According to HSE06 hybrid DFT, a complex of Si replacing La and Ge replacing La in hexagonal lanthanum sesquioxide (P-3m1, no. 164) (charge +1, spin 1/2, about C1 symmetry, nucleus: O with 1 Ge at 1.80 Å and 3 La at 2.51 to 2.72 Å, 1.8 Å from the atom with the most spin, mean of 2 alike) (remark: this charge is never the stable one) has a PAW-sphere p spin population of the atom of 0.081 electrons.